According to PBEsol, Fe substituting for Mn in YMnCrSi2 [I-4m2] (1 in 5) (remark: doubtful) has an energy of substitution of -0.47 eV.

According to PBEsol, Sb substituting for Ge in Pd7InGe2 [Fmmm] (1 in 6) has an energy of substitution of 0.64 eV.

According to SevenNet-0 (machine-learned potential), Pb substituting for P in ZrP2S6 [P42/m] (1 in 8) has an energy of substitution of 1.43 eV.

According to PBEsol, a Zn dopant on a Cu site in GaHg2CuTe4 [I-4, No. 82] (1 in 5) (remark: doubtful) has an energy of substitution of -0.21 eV.